Calculated properties

Ir(111), with a quarter layer of O in fcc hollows (2×2), surface Ir atom (bonded to H and 9 Ir; 1.2 Å below the adsorbate-free surface's top heavy atom) beside reacted SiH4 (split into SiH2 (on Ir and O) and 2 × H (on Ir)), coverage 0.98 per nm²
functional: r²SCAN on r²SCAN+rVV10 geometries
remark: other products may be lower
net Bader charge of the iridium atom in the ground state: -0.02 e
Bader charge of Ir with the core hole (hole charge included): -0.18 e